Relaxed structures from a DFT study of SiHI2 adsorbed on Si-terminated tetragonal WSi2(112) precovered with 5.6 I per nm²

They can include metastable forms and reference structures, such as a clean host or a free molecule. Learned potentials proposed many of the starting structures, and made any amorphous part.

A slab (HI9Si61W24), relaxed in rev-vdW-DF2 with the first 48 atoms held:
95
Lattice="12.8777 0 0 -3.2607 9.6582 0 0 0 25" pbc="T T F"
Si 3.079 3.092 6
Si 9.518 3.092 6
Si -0.154 6.311 6
Si 6.285 6.311 6
Si 3.051 9.531 6
Si 9.49 9.531 6
Si 5.51 2.3 6.67
Si 11.949 2.3 6.67
Si 2.276 5.519 6.67
Si 8.715 5.519 6.67
Si -0.957 8.739 6.67
Si 5.482 8.739 6.67
W 1.479 1.485 7.322
W 7.918 1.485 7.322
W 4.685 4.705 7.322
W 11.124 4.705 7.322
W 1.451 7.924 7.322
W 7.89 7.924 7.322
Si 3.887 0.671 7.973
Si 10.326 0.671 7.973
Si 0.654 3.89 7.973
Si 7.093 3.89 7.973
Si 3.86 7.109 7.973
Si 10.299 7.109 7.973
Si 3.085 3.098 8.643
Si 9.524 3.098 8.643
Si -0.148 6.317 8.643
Si 6.29 6.317 8.643
Si 3.057 9.537 8.643
Si 9.496 9.537 8.643
W 5.493 2.283 9.294
W 11.932 2.283 9.294
W 2.26 5.503 9.294
W 8.699 5.503 9.294
W -0.973 8.722 9.294
W 5.465 8.722 9.294
Si 1.462 1.468 9.946
Si 7.901 1.468 9.946
Si 4.668 4.688 9.946
Si 11.107 4.688 9.946
Si 1.435 7.907 9.946
Si 7.874 7.907 9.946
Si 3.893 0.676 10.616
Si 10.332 0.676 10.616
Si 0.66 3.896 10.616
Si 7.099 3.896 10.616
Si 3.866 7.115 10.616
Si 10.304 7.115 10.616
W 9.505 9.534 11.249
W 3.09 3.076 11.288
W 9.502 3.088 11.264
W -0.143 6.322 11.262
W 6.287 6.298 11.289
W 3.039 9.542 11.256
Si 5.438 2.346 11.893
Si 11.96 2.289 11.865
Si 2.292 5.521 11.893
Si 8.694 5.507 11.889
Si -0.962 8.736 11.886
Si 5.455 8.724 11.924
Si 8.052 1.419 12.597
Si 1.465 7.943 12.62
Si 1.465 1.444 12.757
Si 4.714 4.705 12.826
Si 11.107 4.67 12.759
Si 7.871 7.889 12.776
W 10.394 0.682 13.146
W 0.649 3.915 13.106
W 10.319 7.114 13.116
W 3.869 7.138 13.186
W 3.899 0.605 13.285
W 7.162 3.945 13.265
Si -0.157 6.249 13.847
Si 9.583 3.005 13.87
Si 2.959 3.325 13.852
Si 6.273 6.287 13.929
Si 9.486 9.451 13.856
Si 6.208 1.567 14.016
Si -0.699 2.221 14.464
Si 9.116 5.39 14.488
Si 2.2 5.652 14.548
Si -0.904 8.547 14.51
Si 5.751 8.632 14.538
Si 2.752 8.954 14.544
I 3.35 1.84 15.85
I 6.83 3.056 16.015
Si 6.391 8.421 16.83
H 7.891 8.382 16.765
I -0.636 2.047 16.942
I 1.847 5.204 16.997
I 9.528 5.189 16.96
I -1.259 8.395 16.998
I 2.6 8.949 17.042
I 5.642 6.237 17.716
I 9.144 0.459 18.571

A slab (HI9Si61W24), relaxed in rev-vdW-DF2 with the first 48 atoms held:
95
Lattice="12.8777 0 0 -3.2607 9.6582 0 0 0 25" pbc="T T F"
Si 3.079 3.092 6
Si 9.518 3.092 6
Si -0.154 6.311 6
Si 6.285 6.311 6
Si 3.051 9.531 6
Si 9.49 9.531 6
Si 5.51 2.3 6.67
Si 11.949 2.3 6.67
Si 2.276 5.519 6.67
Si 8.715 5.519 6.67
Si -0.957 8.739 6.67
Si 5.482 8.739 6.67
W 1.479 1.485 7.322
W 7.918 1.485 7.322
W 4.685 4.705 7.322
W 11.124 4.705 7.322
W 1.451 7.924 7.322
W 7.89 7.924 7.322
Si 3.887 0.671 7.973
Si 10.326 0.671 7.973
Si 0.654 3.89 7.973
Si 7.093 3.89 7.973
Si 3.86 7.109 7.973
Si 10.299 7.109 7.973
Si 3.085 3.098 8.643
Si 9.524 3.098 8.643
Si -0.148 6.317 8.643
Si 6.29 6.317 8.643
Si 3.057 9.537 8.643
Si 9.496 9.537 8.643
W 5.493 2.283 9.294
W 11.932 2.283 9.294
W 2.26 5.503 9.294
W 8.699 5.503 9.294
W -0.973 8.722 9.294
W 5.465 8.722 9.294
Si 1.462 1.468 9.946
Si 7.901 1.468 9.946
Si 4.668 4.688 9.946
Si 11.107 4.688 9.946
Si 1.435 7.907 9.946
Si 7.874 7.907 9.946
Si 3.893 0.676 10.616
Si 10.332 0.676 10.616
Si 0.66 3.896 10.616
Si 7.099 3.896 10.616
Si 3.866 7.115 10.616
Si 10.304 7.115 10.616
W 3.066 3.078 11.278
W 9.504 3.086 11.269
W -0.133 6.295 11.253
W 6.291 6.294 11.281
W 3.033 9.544 11.264
W 9.506 9.539 11.27
Si 11.933 2.324 11.844
Si 5.444 2.338 11.872
Si 2.286 5.511 11.89
Si 8.714 5.5 11.891
Si -0.968 8.73 11.892
Si 5.457 8.733 11.91
Si 8.024 1.423 12.628
Si 1.5 1.408 12.722
Si 1.483 7.92 12.662
Si 7.88 7.889 12.709
Si 11.103 4.647 12.777
Si 4.707 4.691 12.793
W 10.373 0.67 13.134
W 10.331 7.099 13.121
W 0.681 3.924 13.239
W 7.149 3.959 13.248
W 3.896 7.149 13.16
W 3.894 0.619 13.316
Si -0.11 6.23 13.8
Si 9.554 2.99 13.89
Si 3.062 3.128 13.864
Si 6.301 6.29 13.89
Si 6.14 1.657 14.049
Si 9.453 9.279 14.003
Si -0.576 1.893 14.218
Si 2.685 5.434 14.524
Si 9.117 5.369 14.498
Si -0.682 8.371 14.509
Si 5.804 8.582 14.519
Si 2.846 9.024 14.498
I 3.149 1.588 15.964
I 6.496 3.276 15.995
I -0.152 3.483 16.109
Si 6.183 8.952 16.861
I 2.875 5.316 17.022
I 9.231 5.278 17.018
I -0.668 7.84 16.988
I 8.726 9.186 17.01
I 2.908 9.151 17.058
H 9.046 0.665 17.295
I 5.888 7.353 18.754

A slab (HI9Si61W24), relaxed in rev-vdW-DF2 with the first 48 atoms held:
95
Lattice="12.8777 0 0 -3.2607 9.6582 0 0 0 25" pbc="T T F"
Si 3.079 3.092 6
Si 9.518 3.092 6
Si -0.154 6.311 6
Si 6.285 6.311 6
Si 3.051 9.531 6
Si 9.49 9.531 6
Si 5.51 2.3 6.67
Si 11.949 2.3 6.67
Si 2.276 5.519 6.67
Si 8.715 5.519 6.67
Si -0.957 8.739 6.67
Si 5.482 8.739 6.67
W 1.479 1.485 7.322
W 7.918 1.485 7.322
W 4.685 4.705 7.322
W 11.124 4.705 7.322
W 1.451 7.924 7.322
W 7.89 7.924 7.322
Si 3.887 0.671 7.973
Si 10.326 0.671 7.973
Si 0.654 3.89 7.973
Si 7.093 3.89 7.973
Si 3.86 7.109 7.973
Si 10.299 7.109 7.973
Si 3.085 3.098 8.643
Si 9.524 3.098 8.643
Si -0.148 6.317 8.643
Si 6.29 6.317 8.643
Si 3.057 9.537 8.643
Si 9.496 9.537 8.643
W 5.493 2.283 9.294
W 11.932 2.283 9.294
W 2.26 5.503 9.294
W 8.699 5.503 9.294
W -0.973 8.722 9.294
W 5.465 8.722 9.294
Si 1.462 1.468 9.946
Si 7.901 1.468 9.946
Si 4.668 4.688 9.946
Si 11.107 4.688 9.946
Si 1.435 7.907 9.946
Si 7.874 7.907 9.946
Si 3.893 0.676 10.616
Si 10.332 0.676 10.616
Si 0.66 3.896 10.616
Si 7.099 3.896 10.616
Si 3.866 7.115 10.616
Si 10.304 7.115 10.616
W 3.043 9.536 11.236
W 3.085 3.099 11.284
W 9.505 3.1 11.275
W -0.135 6.304 11.302
W 6.286 6.285 11.276
W 9.491 9.541 11.258
Si 5.462 2.321 11.861
Si 11.956 2.304 11.879
Si 8.707 5.508 11.878
Si -0.958 8.745 11.88
Si 5.441 8.75 11.902
Si 2.27 5.5 12.016
Si 7.981 1.425 12.668
Si 1.456 1.474 12.704
Si 4.721 4.655 12.682
Si 7.86 7.901 12.733
Si 1.514 7.966 12.683
Si 11.119 4.687 12.79
W 10.361 0.687 13.139
W 10.277 7.146 13.111
W 3.873 0.704 13.16
W 0.657 3.827 13.186
W 3.932 7.132 13.18
W 7.162 3.932 13.256
Si -0.293 6.656 13.821
Si 9.557 3.028 13.866
Si 6.315 6.274 13.859
Si 9.437 9.467 13.853
Si 3.027 3.02 13.958
Si 6.021 1.669 14.092
Si 12.026 2.207 14.499
Si 9.044 5.453 14.488
Si 5.874 8.577 14.511
Si -1.122 9.012 14.531
Si 2.836 9.023 14.466
Si 3.411 5.334 14.829
I 0.549 5.222 15.755
I 6.688 3.13 16.042
I 2.341 8.943 16.908
I 11.761 2.085 16.994
I 9.236 5.44 16.992
I 6.156 8.252 16.986
I -1.5 8.739 17.007
Si 3.756 4.883 17.235
I 3.051 2.501 17.391
H 5.163 5.042 17.698
I 2.448 5.913 19.088

A slab (HI9Si61W24), relaxed in rev-vdW-DF2 with the first 48 atoms held:
95
Lattice="12.8777 0 0 -3.2607 9.6582 0 0 0 25" pbc="T T F"
Si 3.079 3.092 6
Si 9.518 3.092 6
Si -0.154 6.311 6
Si 6.285 6.311 6
Si 3.051 9.531 6
Si 9.49 9.531 6
Si 5.51 2.3 6.67
Si 11.949 2.3 6.67
Si 2.276 5.519 6.67
Si 8.715 5.519 6.67
Si -0.957 8.739 6.67
Si 5.482 8.739 6.67
W 1.479 1.485 7.322
W 7.918 1.485 7.322
W 4.685 4.705 7.322
W 11.124 4.705 7.322
W 1.451 7.924 7.322
W 7.89 7.924 7.322
Si 3.887 0.671 7.973
Si 10.326 0.671 7.973
Si 0.654 3.89 7.973
Si 7.093 3.89 7.973
Si 3.86 7.109 7.973
Si 10.299 7.109 7.973
Si 3.085 3.098 8.643
Si 9.524 3.098 8.643
Si -0.148 6.317 8.643
Si 6.29 6.317 8.643
Si 3.057 9.537 8.643
Si 9.496 9.537 8.643
W 5.493 2.283 9.294
W 11.932 2.283 9.294
W 2.26 5.503 9.294
W 8.699 5.503 9.294
W -0.973 8.722 9.294
W 5.465 8.722 9.294
Si 1.462 1.468 9.946
Si 7.901 1.468 9.946
Si 4.668 4.688 9.946
Si 11.107 4.688 9.946
Si 1.435 7.907 9.946
Si 7.874 7.907 9.946
Si 3.893 0.676 10.616
Si 10.332 0.676 10.616
Si 0.66 3.896 10.616
Si 7.099 3.896 10.616
Si 3.866 7.115 10.616
Si 10.304 7.115 10.616
W 3.073 3.087 11.241
W 3.043 9.535 11.238
W 9.511 3.097 11.273
W -0.135 6.302 11.307
W 6.286 6.287 11.289
W 9.495 9.548 11.255
Si 5.427 2.32 11.889
Si 11.96 2.303 11.881
Si 2.24 5.513 11.939
Si 8.706 5.502 11.887
Si -0.965 8.745 11.886
Si 5.446 8.742 11.913
Si 7.99 1.429 12.643
Si 4.79 4.641 12.64
Si 1.488 1.51 12.656
Si 1.501 7.962 12.669
Si 11.135 4.677 12.798
Si 7.843 7.894 12.776
W 10.36 0.681 13.14
W 10.275 7.14 13.108
W 3.865 0.697 13.176
W 0.696 3.843 13.244
W 3.913 7.136 13.158
W 7.176 3.93 13.268
Si -0.296 6.637 13.841
Si 9.448 9.471 13.837
Si 9.569 3.021 13.87
Si 6.268 6.274 13.92
Si 6.068 1.588 14.081
Si 2.986 5.09 14.244
Si 2.894 2.728 14.417
Si 12.057 2.18 14.488
Si 9.03 5.449 14.491
Si 5.738 8.632 14.531
Si 2.781 8.949 14.522
Si -1.128 8.971 14.546
I 0.516 5.225 15.812
I 6.68 3.051 16.025
Si 6.147 8.307 16.868
I 2.235 8.766 16.944
I 11.791 2.021 16.962
I 2.895 2.756 17.021
I 9.27 5.34 16.991
H 7.633 8.187 17.005
I -1.556 8.671 16.999
I 5.171 6.117 17.514
I 8.77 0.293 18.62

A slab (I7Si60W24), relaxed in rev-vdW-DF2 with the first 48 atoms held:
91
Lattice="12.8777 0 0 -3.2607 9.6582 0 0 0 25" pbc="T T F"
Si 3.079 3.092 6
Si 9.518 3.092 6
Si -0.154 6.311 6
Si 6.285 6.311 6
Si 3.051 9.531 6
Si 9.49 9.531 6
Si 5.51 2.3 6.67
Si 11.949 2.3 6.67
Si 2.276 5.519 6.67
Si 8.715 5.519 6.67
Si -0.957 8.739 6.67
Si 5.482 8.739 6.67
W 1.479 1.485 7.322
W 7.918 1.485 7.322
W 4.685 4.705 7.322
W 11.124 4.705 7.322
W 1.451 7.924 7.322
W 7.89 7.924 7.322
Si 3.887 0.671 7.973
Si 10.326 0.671 7.973
Si 0.654 3.89 7.973
Si 7.093 3.89 7.973
Si 3.86 7.109 7.973
Si 10.299 7.109 7.973
Si 3.085 3.098 8.643
Si 9.524 3.098 8.643
Si -0.148 6.317 8.643
Si 6.29 6.317 8.643
Si 3.057 9.537 8.643
Si 9.496 9.537 8.643
W 5.493 2.283 9.294
W 11.932 2.283 9.294
W 2.26 5.503 9.294
W 8.699 5.503 9.294
W -0.973 8.722 9.294
W 5.465 8.722 9.294
Si 1.462 1.468 9.946
Si 7.901 1.468 9.946
Si 4.668 4.688 9.946
Si 11.107 4.688 9.946
Si 1.435 7.907 9.946
Si 7.874 7.907 9.946
Si 3.893 0.676 10.616
Si 10.332 0.676 10.616
Si 0.66 3.896 10.616
Si 7.099 3.896 10.616
Si 3.866 7.115 10.616
Si 10.304 7.115 10.616
W 3.086 3.071 11.273
W 9.504 3.086 11.282
W -0.141 6.318 11.255
W 6.288 6.298 11.269
W 3.038 9.542 11.261
W 9.493 9.534 11.263
Si 5.436 2.339 11.878
Si 11.961 2.288 11.872
Si 2.291 5.51 11.88
Si 8.707 5.513 11.877
Si -0.96 8.74 11.886
Si 5.456 8.734 11.883
Si 8.033 1.439 12.624
Si 1.463 7.928 12.64
Si 1.465 1.437 12.765
Si 4.69 4.69 12.828
Si 11.114 4.678 12.768
Si 7.89 7.892 12.779
W 0.666 3.901 13.121
W 10.327 7.115 13.117
W 10.383 0.693 13.186
W 7.15 3.958 13.239
W 3.877 7.146 13.172
W 3.903 0.605 13.311
Si -0.133 6.215 13.842
Si 9.576 3.065 13.892
Si 2.995 3.228 13.869
Si 6.3 6.301 13.872
Si 9.519 9.472 13.881
Si 6.157 1.656 14.049
Si 5.642 8.688 14.353
Si -0.749 2.258 14.497
Si 8.974 5.499 14.473
Si 2.332 5.558 14.519
Si -0.795 8.451 14.509
Si 2.828 9.024 14.519
I 3.207 1.708 15.915
I 6.579 3.273 16.009
I 11.944 2.199 16.995
I 2.291 5.269 17.006
I 8.846 5.832 16.962
I -0.822 8.09 17.006
I 3.236 9.091 17.044
